- dissociation step *SiCl(CH3)3 → *SiCl(CH3)2 + *CH3 on the (0001) facet of Ru: harmonic transition-state theory on rev-vdW-DF2 (remark: this method missed its lab check on barriers; only an estimate, as no saddle converged; further bonds break past the saddle) log10 of the forward rate constant in s⁻¹ (200 °C) 2.1, log10 of the forward rate constant in s⁻¹ (300 °C) 3.6, log10 of the forward rate constant in s⁻¹ (400 °C) 4.7, log10 of the backward rate constant in s⁻¹ (300 °C, per site at unit coverages) -5.5, log10 of the reaction probability per collision from the gas (300 °C) -6.5
- the reaction BBB* → B2* + B* on Mo(321): harmonic transition-state theory on RPBE//rev-vdW-DF2 log10 of the forward rate constant in s⁻¹ (200 °C) 1.4, log10 of the forward rate constant in s⁻¹ (300 °C) 3.5, log10 of the forward rate constant in s⁻¹ (400 °C) 5.0, log10 of the backward rate constant in s⁻¹ (300 °C, per site at unit coverages) 7.7
- decomposition of adsorbed SiH3N(C(CH3)(NCH(CH3)2))(CH(CH3)2) to adsorbed N,N'-diisopropylacetamidinate and adsorbed SiH3 on the Ni termination of δ-Ni2Si(100) (indexed with b < a < c), iPr-amd: N,N'-diisopropylacetamidinate: harmonic transition-state theory on RPBE//rev-vdW-DF2 (remark: it probably has a faster way to split) log10 of the forward rate constant in s⁻¹ (200 °C) -0.4, log10 of the forward rate constant in s⁻¹ (300 °C) 1.8, log10 of the forward rate constant in s⁻¹ (400 °C) 3.4, log10 of the backward rate constant in s⁻¹ (300 °C, per site at unit coverages) -3.0, log10 of the reaction probability per collision from the gas (300 °C) -12.3
- the reaction AlH2F* → AlH2* + F* on Al/Co-terminated CoAl(110): harmonic transition-state theory on r2SCAN+rVV10//rev-vdW-DF2 (remark: the same calculation in rev-vdW-DF2 missed its lab check on barriers; the slab's lower magnetic state isn't used) log10 of the forward rate constant in s⁻¹ (200 °C) -3.5, log10 of the forward rate constant in s⁻¹ (300 °C) -0.7, log10 of the forward rate constant in s⁻¹ (400 °C) 1.2, log10 of the backward rate constant in s⁻¹ (300 °C, per site at unit coverages) 12.2, log10 of the reaction probability per collision from the gas (300 °C) 0.0
- reaction NH* → H* + N* on Al/Ni-terminated NiAl(110) precovered with 10.7 O per nm², periodic surface cell of 0.94 square nanometres: harmonic transition-state theory on optB88-vdW//rev-vdW-DF2 (remark: the same calculation in rev-vdW-DF2 missed its lab check on clean surfaces' barriers; the surface itself rearranges; the layer rearranges into a higher form than its reference, and a lower one may exist) log10 of the forward rate constant in s⁻¹ (200 °C) 1.4, log10 of the forward rate constant in s⁻¹ (300 °C) 3.6, log10 of the forward rate constant in s⁻¹ (400 °C) 5.0
- reaction Ti(N(CH3)2)2(NH3)Cl2* → Ti(N(CH3)2)2Cl2* + NH3* on N/Ti-terminated TiN(100): harmonic transition-state theory on rev-vdW-DF2 (remark: this method missed its lab check on barriers) log10 of the forward rate constant in s⁻¹ (200 °C) 0.5, log10 of the forward rate constant in s⁻¹ (300 °C) 2.8, log10 of the forward rate constant in s⁻¹ (400 °C) 4.4, log10 of the backward rate constant in s⁻¹ (300 °C, per site at unit coverages) 3.1
- the reaction Si2Cl6* → 2 SiCl3* on Si-terminated hexagonal MoSi2(10-11): harmonic transition-state theory on optB88-vdW//rev-vdW-DF2 (remark: the same calculation in rev-vdW-DF2 missed its lab check on barriers; a lower path, on which other bonds change too, may exist; only an estimate, as no saddle converged) log10 of the forward rate constant in s⁻¹ (200 °C) -1.0, log10 of the forward rate constant in s⁻¹ (300 °C) 1.5, log10 of the forward rate constant in s⁻¹ (400 °C) 3.2, log10 of the backward rate constant in s⁻¹ (300 °C, per site at unit coverages) -5.1, log10 of the reaction probability per collision from the gas (300 °C) -9.5
- the reaction Ir(cod)* → Ir(cyclo[CH2CH2CHCHCH2CHCHCH])* + H* on Al/Ir-terminated IrAl(110), cod: 1,5-cyclooctadiene: harmonic transition-state theory on optB88-vdW//rev-vdW-DF2 (remark: the same calculation in rev-vdW-DF2 missed its lab check on barriers) log10 of the forward rate constant in s⁻¹ (200 °C) 2.1, log10 of the forward rate constant in s⁻¹ (300 °C) 4.0, log10 of the forward rate constant in s⁻¹ (400 °C) 5.3, log10 of the backward rate constant in s⁻¹ (300 °C, per site at unit coverages) 4.2
- *CH2CC(O)CCHCHC + *O → *CHCC(O)CCHCHC + *OH on Ir(111): harmonic transition-state theory on optB88-vdW//rev-vdW-DF2 (remark: the same calculation in rev-vdW-DF2 missed its lab check on barriers; close to its periodic image, so may depend on the cell's size; a much lower path may exist) log10 of the forward rate constant in s⁻¹ (200 °C, per site at unit coverages) 0.3, log10 of the forward rate constant in s⁻¹ (300 °C, per site at unit coverages) 2.5, log10 of the forward rate constant in s⁻¹ (400 °C, per site at unit coverages) 4.1, log10 of the backward rate constant in s⁻¹ (300 °C, per site at unit coverages) 3.6
- the reaction Si(CH3)(CHCH2)* → SiCHCH2* + CH3* on Cu(111): harmonic transition-state theory on optB88-vdW//rev-vdW-DF2 (remark: the same calculation in rev-vdW-DF2 missed its lab check on barriers) log10 of the forward rate constant in s⁻¹ (200 °C) 0.5, log10 of the forward rate constant in s⁻¹ (300 °C) 2.8, log10 of the forward rate constant in s⁻¹ (400 °C) 4.3, log10 of the backward rate constant in s⁻¹ (300 °C, per site at unit coverages) 9.8
- reaction RhCp(CO)2* → RhCp(CO)* + CO* on Rh(111) precovered with 5.1 H per nm², periodic surface cell of 1.57 square nanometres: harmonic transition-state theory on RPBE//rev-vdW-DF2 (remark: may be too fast, as any rise to the separated fragments isn't counted) log10 of the forward rate constant in s⁻¹ (200 °C) 12.0, log10 of the forward rate constant in s⁻¹ (300 °C) 12.1, log10 of the forward rate constant in s⁻¹ (400 °C) 12.2, log10 of the reaction probability per collision from the gas (300 °C, if the layer doesn't block it) 0.0
- cleavage of hydrogen from surface-bound COH, with CO and H both staying adsorbed, on tetragonal WSi2(112) terminated by silicon: harmonic transition-state theory on optB88-vdW//rev-vdW-DF2 (remark: the same calculation in rev-vdW-DF2 missed its lab check on barriers) log10 of the forward rate constant in s⁻¹ (200 °C) 6.8, log10 of the forward rate constant in s⁻¹ (300 °C) 7.9, log10 of the forward rate constant in s⁻¹ (400 °C) 8.6
- fragmentation of surface-bound Mo(NH)(OH) into surface-bound Mo(OH) and NH on the (001) face of beta-Mo2N terminated by molybdenum and nitrogen: harmonic transition-state theory on rev-vdW-DF2 (remark: this method missed its lab check on barriers) log10 of the forward rate constant in s⁻¹ (200 °C) -0.8, log10 of the forward rate constant in s⁻¹ (300 °C) 1.8, log10 of the forward rate constant in s⁻¹ (400 °C) 3.7, log10 of the backward rate constant in s⁻¹ (300 °C, per site at unit coverages) 6.6
- SiF3CH3* → SiF2CH3* + F* on W(110): harmonic transition-state theory on rev-vdW-DF2 (remark: this method missed its lab check on barriers; DFT didn't follow the whole path) log10 of the forward rate constant in s⁻¹ (200 °C) 8.5, log10 of the forward rate constant in s⁻¹ (300 °C) 9.1, log10 of the forward rate constant in s⁻¹ (400 °C) 9.4, log10 of the backward rate constant in s⁻¹ (300 °C, per site at unit coverages) 4.3, log10 of the reaction probability per collision from the gas (300 °C) -4.0
- reaction SiF* → F* + Si* on Si-terminated C49-TiSi2(021) (axes a < c < b): harmonic transition-state theory on RPBE//rev-vdW-DF2 (remark: the surface itself rearranges) log10 of the forward rate constant in s⁻¹ (200 °C) -1.7, log10 of the forward rate constant in s⁻¹ (300 °C) 0.8, log10 of the forward rate constant in s⁻¹ (400 °C) 2.6, log10 of the backward rate constant in s⁻¹ (300 °C, per site at unit coverages) 3.7
- decomposition of adsorbed Si3H8 to adsorbed SiH3SiH2SiH2 and adsorbed H on silicon-terminated TiSi(210) (indexed with b < c < a): harmonic transition-state theory on r2SCAN+rVV10//rev-vdW-DF2 (remark: the same calculation in rev-vdW-DF2 missed its lab check on barriers; an adsorbate has partly split; it probably has a faster way to split) log10 of the forward rate constant in s⁻¹ (200 °C) 11.5, log10 of the forward rate constant in s⁻¹ (300 °C) 11.7, log10 of the forward rate constant in s⁻¹ (400 °C) 11.9, log10 of the backward rate constant in s⁻¹ (300 °C, per site at unit coverages) 8.7
- CNH2* → CNH* + H* on the Ni/Si-terminated NiSi(010) surface (lattice parameters b < a < c): harmonic transition-state theory on RPBE//rev-vdW-DF2 log10 of the forward rate constant in s⁻¹ (200 °C) 3.3, log10 of the forward rate constant in s⁻¹ (300 °C) 5.0, log10 of the forward rate constant in s⁻¹ (400 °C) 6.3, log10 of the backward rate constant in s⁻¹ (300 °C, per site at unit coverages) 5.2
- H2O_ads + O_ads → 2 OH_ads over Mo5Si3(110) with Si termination: harmonic transition-state theory on r2SCAN+rVV10//rev-vdW-DF2 (remark: the same calculation in rev-vdW-DF2 missed its lab check on barriers) log10 of the forward rate constant in s⁻¹ (200 °C, per site at unit coverages) 7.9, log10 of the forward rate constant in s⁻¹ (300 °C, per site at unit coverages) 8.5, log10 of the forward rate constant in s⁻¹ (400 °C, per site at unit coverages) 9.0, log10 of the backward rate constant in s⁻¹ (300 °C, per site at unit coverages) 6.1
- reaction (Cp)* → CHCHCHCHCH* on Al-terminated θ-CuAl2(001): harmonic transition-state theory on RPBE//rev-vdW-DF2 log10 of the forward rate constant in s⁻¹ (200 °C) -4.0, log10 of the forward rate constant in s⁻¹ (300 °C) -1.2, log10 of the forward rate constant in s⁻¹ (400 °C) 0.8, log10 of the backward rate constant in s⁻¹ (300 °C) 2.2
- Rh(PF3)3* → Rh(PF3)2* + PF3* on Si-terminated RhSi(011) (MnP type, lattice parameters b < a < c): harmonic transition-state theory on r2SCAN+rVV10//rev-vdW-DF2 (remark: the same calculation in rev-vdW-DF2 missed its lab check on barriers) log10 of the forward rate constant in s⁻¹ (200 °C) 4.3, log10 of the forward rate constant in s⁻¹ (300 °C) 5.7, log10 of the forward rate constant in s⁻¹ (400 °C) 6.7, log10 of the backward rate constant in s⁻¹ (300 °C, per site at unit coverages) 2.9
- Al(C2H5)3I* → Al(C2H5)3* + I* on the Al-terminated Al3Ta(110) surface: harmonic transition-state theory on RPBE//rev-vdW-DF2 (remark: only an estimate, as no saddle converged) log10 of the forward rate constant in s⁻¹ (200 °C) 9.9, log10 of the forward rate constant in s⁻¹ (300 °C) 10.4, log10 of the forward rate constant in s⁻¹ (400 °C) 10.8, log10 of the backward rate constant in s⁻¹ (300 °C, per site at unit coverages) 10.7
- COH(a) → OH(a) + C(a) on IrSi(011) (Si termination, b < a < c): harmonic transition-state theory on rev-vdW-DF2 (remark: this method missed its lab check on barriers) log10 of the forward rate constant in s⁻¹ (200 °C) 3.0, log10 of the forward rate constant in s⁻¹ (300 °C) 4.7, log10 of the forward rate constant in s⁻¹ (400 °C) 5.9, log10 of the backward rate constant in s⁻¹ (300 °C, per site at unit coverages) 1.6
- surface reaction CH3F_ads → CH3_ads + F_ads on CoSi(100), Co/Si termination: harmonic transition-state theory on r2SCAN+rVV10//rev-vdW-DF2 (remark: the same calculation in rev-vdW-DF2 missed its lab check on barriers; the slab's lower magnetic state isn't used) log10 of the forward rate constant in s⁻¹ (200 °C) 2.7, log10 of the forward rate constant in s⁻¹ (300 °C) 4.2, log10 of the forward rate constant in s⁻¹ (400 °C) 5.3, log10 of the backward rate constant in s⁻¹ (300 °C, per site at unit coverages) -11.7, log10 of the reaction probability per collision from the gas (300 °C) -6.7
- H–P bond scission of PH* to H* + P* over Co(0001): harmonic transition-state theory on r2SCAN+rVV10//rev-vdW-DF2 (remark: the same calculation in rev-vdW-DF2 missed its lab check on barriers; the path may rise further; only an estimate, as no saddle converged) log10 of the forward rate constant in s⁻¹ (200 °C) 12.2, log10 of the forward rate constant in s⁻¹ (300 °C) 12.4, log10 of the forward rate constant in s⁻¹ (400 °C) 12.6, log10 of the backward rate constant in s⁻¹ (300 °C, per site at unit coverages) 8.0
- fragmentation Ta(HF)NF(a) → TaNF(a) + HF(a) on (10-11)-oriented ε-TaN with nitrogen termination: harmonic transition-state theory on rev-vdW-DF2 (remark: this method missed its lab check on barriers; freeing the products takes more than this barrier; a reactant or product has no intact minimum) log10 of the forward rate constant in s⁻¹ (200 °C) 8.8, log10 of the forward rate constant in s⁻¹ (300 °C) 9.6, log10 of the forward rate constant in s⁻¹ (400 °C) 10.1
- the reaction SiH3I* → SiH2I* + H* on Si-terminated PtSi(011) (axes b < a < c): harmonic transition-state theory on rev-vdW-DF2 (remark: this method missed its lab check on barriers) log10 of the forward rate constant in s⁻¹ (200 °C) 8.4, log10 of the forward rate constant in s⁻¹ (300 °C) 9.0, log10 of the forward rate constant in s⁻¹ (400 °C) 9.5, log10 of the backward rate constant in s⁻¹ (300 °C, per site at unit coverages) -1.5, log10 of the reaction probability per collision from the gas (300 °C) -2.7
- Al(CH3CH(CH3)O)(CH3)(ad) dissociation to Al(CH3)(ad) + CH3CH(CH3)O(ad) over Al3Ti(110) (Al termination): harmonic transition-state theory on RPBE//rev-vdW-DF2 (remark: the saddle has no imaginary mode on a rigid slab) log10 of the forward rate constant in s⁻¹ (200 °C) 6.2, log10 of the forward rate constant in s⁻¹ (300 °C) 7.3, log10 of the forward rate constant in s⁻¹ (400 °C) 8.0, log10 of the backward rate constant in s⁻¹ (300 °C, per site at unit coverages) 9.3
- the reaction Mo(Cp)* → Mo(cyclo[CCHCHCHCH])* + H* on Si-terminated Mo3Si(110): harmonic transition-state theory on RPBE//rev-vdW-DF2 log10 of the forward rate constant in s⁻¹ (200 °C) -5.8, log10 of the forward rate constant in s⁻¹ (300 °C) -2.7, log10 of the forward rate constant in s⁻¹ (400 °C) -0.5, log10 of the backward rate constant in s⁻¹ (300 °C, per site at unit coverages) 4.8